Calculated properties

According to HSE03, UCoP2 (space group P4/nmm) has a total magnetic moment per atom of 0.68 Bohr magnetons per atom. At the r2SCAN level, MgSc2Hf (space group R-3m) shows a density of states within about 0.2 eV of the Fermi energy of 1.211 states/eV per atom and a mean carrier speed at the Fermi energy of 1.956 10⁵ m/s. According to mBEEF, a copper substitutional on calcium in CaMnF6 (space group R-3) (1 of 4 replaced) (remark: doubtful: it includes the strain energy of another functional's geometry) has a substitution energy E_sub of 8.16 eV. At the r²SCAN+rVV10 level, a (110) slab of Sc2IrAl (space group P4/mmm) (t_film = 4.7 Å) (remark: doubtful: it includes the strain energy of another functional's geometry) shows a surface energy per unit area of 1.69 J m⁻². According to HSE06, a (110) slab of Zn2SeTe (space group I-42d) (t_film = 6.2 Å) has an ionisation energy of 5.98 eV. According to r2SCAN, YInSe3 (space group R3c) (remark: doubtful: it includes the strain energy of another functional's geometry) has an E_form of -1.38 eV per atom. At the mBJ level, Ti3GeO8 (space group Cmmm) shows a calculated maximum bandgap in the neighbourhood of the Fermi energy of 2.779 eV and a calculated occupied-unoccupied gap of 2.779 eV. According to r²SCAN+SOC, SnPt2STe3Se2 (space group Cm) (remark: doubtful: it includes the strain energy of another functional's geometry) has an E_form of -0.33 eV per atom.